Task: estimate the r2SCAN result for AgAlMo₂O₈ in C2/c.
Answer: distance to the next valence band 0.00 eV

Q: What does r2SCAN give for Nb₂FeRuAs₂ in Pm?
A: The distance to the next valence band is 0.04 eV.

Q: What does r²SCAN+rVV10 give for BiSF in P3m1?
A: The distance to the next valence band is 0.80 eV.

Q: What does r²SCAN+rVV10 give for Ba₃Sn₂Sb₄ in C2/c?
A: The distance to the next valence band is 0.30 eV.

Task: estimate the r2SCAN result for K₂CdP₂O₆ in C2/m.
Answer: distance to the next valence band 1.02 eV

Q: What does r2SCAN give for BaSi₇N₁₀ in Pc?
A: The distance to the next valence band is 0.00 eV.

Q: What does r²SCAN+rVV10 give for ordered CsNa₀.₅Li₀.₅Te in P-4m2?
A: The distance to the next valence band is 0.00 eV.

Q: What does r²SCAN+rVV10 give for AlGeTe in R-3m?
A: The distance to the next valence band is 0.41 eV.

Task: estimate the r²SCAN+rVV10 result for BaErAgTe3 in Cmcm.
Answer: distance to the next valence band 0.01 eV

Q: What does r2SCAN give for Ba₂(O₂)F₂ in C2/m?
A: The distance to the next valence band is 0.03 eV.

Task: estimate the r²SCAN+rVV10 result for Ba₅P₂O₂ in Fmmm.
Answer: distance to the next valence band 0.05 eV

Q: What does r²SCAN+rVV10 give for RbNaCdTe₂ in I-4m2?
A: The distance to the next valence band is 0.17 eV.

Task: estimate the r2SCAN result for platinous sulfide (PtS) in P4₂/m.
Answer: distance to the next valence band 0.00 eV

Q: What does r²SCAN+rVV10 give for C13H14O3S2 in P21?
A: The distance to the next valence band is 0.10 eV.

Q: What does r²SCAN+rVV10 give for C₁₄H₁₂Cl₂OS in P1?
A: The distance to the next valence band is 0.02 eV.

Task: estimate the r²SCAN+rVV10 result for C26H14Cl2N2O4 in P-1.
Answer: distance to the next valence band 0.79 eV

Q: What does r2SCAN give for Ca₅Si₂As₆ in Pbam?
A: The distance to the next valence band is 0.00 eV.

Task: estimate the r2SCAN result for CsKMgF₄ in I4mm.
Answer: distance to the next valence band 0.00 eV

Q: What does r²SCAN+rVV10 give for ordered CaAs₀.₅P₀.₅ in P3m1?
A: The distance to the next valence band is 0.00 eV.

Q: What does r²SCAN+rVV10 give for TlAcSeS in R3m?
A: The distance to the next valence band is 0.91 eV.

Q: What does r²SCAN+rVV10 give for Cs₂PBr₅ in I4mm?
A: The distance to the next valence band is 0.90 eV.

Q: What does r²SCAN+rVV10 give for K₂HgGeTe₄ in I-42m?
A: The distance to the next valence band is 0.00 eV.

Q: What does r2SCAN give for SrC₂O₄·H₂O in P-1?
A: The distance to the next valence band is 0.00 eV.

Q: What does r2SCAN give for La₁₁Mn₃C₁₈ in R-3?
A: The distance to the next valence band is 0.00 eV.